Calculated properties

Crystal, Case, Functional, Remark, "log10 of the net rate per site in s⁻¹ at 150 °C, ignoring competing reactions", "log10 of the net rate per site in s⁻¹ at 250 °C, ignoring competing reactions", "log10 of the net rate per site in s⁻¹ at 350 °C, ignoring competing reactions"
amorphous SiO2 with 4.1 OH per nm², "reaction [C2H3O2]* + Ru(EtCp)(NC4H4) → EtCp* + [C2H3O2]Ru(NC4H4) (Ru(EtCp)(NC4H4) = (ethylcyclopentadienyl)(pyrrolyl)ruthenium) at a full inhibitor layer of acetic acid (bound by AcOH + OH* → C2H3O2* + H2O; 3.4 per nm²), 1.45 nm² cell, gas at 10 Pa", transition-state theory on ωB97M-V//r2SCAN+rVV10, "not checked against measurements; a higher saddle may lie on the way; from a constrained structure, not a true saddle; one patch of a glass that a learned potential made; the by-product is still bonded; the slab has a lower form; with estimated vibrations", -29.8, -23.6, -19.5